| Compound | Space group | Method | Mean atomic volume [Å^3/atom] |
|---|---|---|---|
| NaMgScCl6 (sodium magnesium scandium chloride) | No. 163 | r2SCAN+rVV10 | 23.6 |